Computed values

RPBE run on lanthanum iron silicide LaFeSi (space group P4/nmm) finished: DOS within ~0.4 eV of EF = 0.827 states/eV per atom
PBE run on HfReS2Se2 (space group P-6m2), As substituting for Se, under +2.4% of biaxial strain in the (0001) plane (on the ordered crystal's own axes), 1 in 8 finished: DOS within ~0.4 eV of EF = 0.442 states/eV per atom
PBE+D3(BJ) run on InGaNAs (space group Pm) finished: DOS within ~0.4 eV of EF = 0.113 states/eV per atom
PBEsol run on RuIr (space group P-6m2), Fe substituting for Ru, 8.33% Fe finished: DOS within ~0.4 eV of EF = 0.946 states/eV per atom, near-EF spin polarization = 1.72 %, net spin magnetic moment per cell = 2.274 Bohr magnetons, largest single-site spin moment (m_max) = 2.258 Bohr magnetons
r2SCAN+D3(BJ) run on niobium molybdenum selenide NbMoSe4 (space group Cm), neutral point defect Nb_{Mo}, periodic cell with 36 atoms (remark: doubtful) finished: DOS within ~0.4 eV of EF = 0.463 states/eV per atom
PBEsol run on AlCu intermetallic (space group P63/mmc) finished: DOS within ~0.4 eV of EF = 0.229 states/eV per atom
PBE run on MgCu2-type BaPd2, neutral point defect N_{i}, periodic cell with 24 atoms (remark: doubtful) finished: DOS within ~0.4 eV of EF = 0.313 states/eV per atom
LDA run on In3Ga2AlAs3N3 (space group P3m1) finished: DOS within ~0.4 eV of EF = 0.134 states/eV per atom